DFT results

[RPBE] Al solute atom at the Σ9 (114) symmetric tilt grain boundary about the [11̄0] axis in body-centred cubic W, A = 0.85 nm² per solute (remark: the same calculation in r2SCAN missed its lab check): E_seg at the most favorable segregation site, relative to a substitutional site in bulk W (negative if bound) = -0.61 eV